DFT-LDA gives Ge₅Sb₃ (Pm-3m, cubic) (remark: doubtful: the cell and its end members may not have kept one structure) an energy of mixing from Sb and Ge in the R-3m structure of 34.71 meV/atom.
DFT (PBEsol) gives GeSb₃ (R-3m, rhombohedral) (remark: doubtful) an energy of mixing from Sb and Ge in the R-3m structure of 25.30 meV/atom.